Computed values

Formula; Case; Method; Remark; Potential energy with respect to the substrate at rest and the projectile at infinite separation [eV]
fluorinated monoclinic HfO2(-111), with 18.3 F per nm², after adding 6.1 HF per nm²; one impact of a neutral 50 eV Ar atom, normal incidence (θ = 0°), target point 0.1 Å from the highest Hf atom, passing 1.11 Å from F 1.6 Å above the top and 1.72 Å from F 1.2 Å above the top, slab held at 0 K, at F_max on the projectile; RPBE on r²SCAN geometries; "not checked against measurements; one trajectory, not a mean"; 26.25
Si(100)-(2×1), with one H on each dimer atom; one impact of a neutral 5 eV H atom, incident along the normal, aimed at a point 0.1 Å from the highest Si atom, on a line that passes 0.58 Å from H 1.4 Å above the top and 0.10 Å from Si at the top, slab at 0 K, at the moment of the greatest force on the projectile; r²SCAN; "not checked against measurements; one trajectory, not a mean"; 2.54
bare α-quartz SiO2(0001), closed by siloxane bridges; one impact of a neutral 50 eV Ar atom, incident along the normal, aimed at a point 0.1 Å from the highest Si atom, on a line that passes 1.57 Å from O at the top and 1.51 Å from O 0.1 Å below the top, slab at 0 K, at the moment of the greatest force on the projectile; r²SCAN; "not checked against measurements; one trajectory, not a mean"; 29.93
bare TiN(100) surface; one impact of a neutral 25 eV Ar atom, 0 K slab, normal-incidence trajectory whose line lies 0.63 Å from N at the top and 1.49 Å from Ti 0.2 Å under the top, taken at the projectile's force maximum; r²SCAN; "not checked against measurements; one trajectory, not a mean"; 14.74
rearranged form of amorphous Al2O3 with F; one impact of a neutral 50 eV Ar atom, incident along the normal, on a line that passes 0.41 Å from Al 1.6 Å below the top and 1.94 Å from O 0.8 Å below the top, slab at 0 K, at the moment of the greatest force on the projectile; PBEsol on r²SCAN geometries; "not checked against measurements; one trajectory, not a mean; a learned potential made the glass"; 24.58
free sheet of graphene; one impact of a neutral 5 eV H atom, incident along the normal, on a line that passes 1.10 Å from C at the top and 1.11 Å from C at the top, slab at 0 K, at the moment of the greatest force on the projectile; r²SCAN+rVV10 on r²SCAN geometries; "not checked against measurements; one trajectory, not a mean"; 3.38